Compound  Case  Method  Remark  Result
the product complex of the gas-phase ligand exchange IrF6 + In(CH3)3 → Ir(CH3)F5 + In(CH3)2F  quartet  PW6B95-D3(BJ)//ωB97X-D3(BJ)  not checked against measurements; strong spin-orbit coupling is left out  H_rel (298 K, separated reactants as zero) -326.4 kJ mol⁻¹
dissociation of adsorbed AlCl3 into adsorbed AlCl2 and adsorbed Cl on the Al-terminated (100) surface of RuAl precovered with 5.6 Cl per nm²  periodic surface cell of 1.07 square nanometres  optB88-vdW//rev-vdW-DF2  the same calculation in rev-vdW-DF2 missed its lab check on clean surfaces' barriers; the saddle has no imaginary mode on a rigid slab; the search may have missed a lower arrangement of the layer  forward barrier Ea,fwd, referenced to the adsorbed reactant 0.55 eV
amorphous In-Zn mixed oxide with a molar In-to-Zn ratio of 1:3  Zn atom (bonded to 4 O; to 5 O without the defect; 3.69 Å from the defect) at an O vacancy (charge 0; the missing O was bonded to 1 In and 3 Zn; nearest metals Zn at 1.5 Å, Zn at 1.5 Å, In at 2.1 Å, Zn at 2.5 Å and Zn at 3.0 Å)  LAK on r2SCAN geometries  such values missed their lab check; a learned potential made the glass; it may ionize in a larger cell  ⁶⁷Zn NQCC (C_Q) 28.6 MHz
amorphous Ga-Zn oxide (Ga:Zn = 1:1)  O atom (bonded to 2 Ga and 1 Zn; 3.55 Å from the defect) at interstitial H (charge -1; as a hydroxyl; nearest metals Ga at 2.4 Å, Ga at 2.6 Å, Zn at 2.7 Å, Ga at 2.8 Å and Ga at 2.8 Å)  DFT (r2SCAN)  such values missed their lab check; a learned potential made the glass; metals trap two of the electrons  oxygen-17 quadrupolar coupling C_Q 5.84 MHz; electric field gradient asymmetry parameter 0.30
YF3(010)  reaction Y* + 3 F* + 3 H(Me2amd)(g) → Y vacancy + Y(Me2amd)3(g) + 3 HF(g) (Me2amd = N,N'-dimethylacetamidinate) at a top Y atom (originally bonded to 8 F), 1.66 nm² cell  RPBE//r2SCAN+rVV10  r2SCAN+rVV10 missed its lab check on which materials etch  overall ΔE per removed atom 5.22 eV
α-cristobalite SiO2(101) with 4.9 single silanols per nm²  band of the Si-O stretch of OH bonded to Si (mixed with the bend of OH bonded to Si; motion of the slab's own bonds; the lower in wavenumber of 2 such; one mode per cell) at the reacting site after the step O-MoCl4* + N2H4 → O-MoCl3(NHNH2)* + HCl (earlier: MoCl5 binds at O-H and loses Cl as HCl), 1.6 nm² cell  rev-vdW-DF2  not checked against measurements; the product may have lower forms  per-cell infrared absorption intensity for light polarized normal to the surface 34 km/mol
Ru(0001), with a full layer of H in fcc hollows  band of the up-and-down vibration of H bonded to three Ru (16 modes per cell), slab model with a cell area of 1.0 nm²  r2SCAN+rVV10  not checked against measurements  per-cell infrared absorption intensity for light polarized normal to the surface 2.3 km/mol
reaction MoF6* + Al* → MoF5* + AlF* on Mo(321) precovered with 5.4 Al per nm²  periodic surface cell of 1.11 square nanometres  optB88-vdW//rev-vdW-DF2  the same calculation in rev-vdW-DF2 missed its lab check on clean surfaces' barriers; the clean surface's value is doubtful; further bonds break past the saddle  change in transition-state energy from the clean surface, with both energies relative to the gas 0.68 eV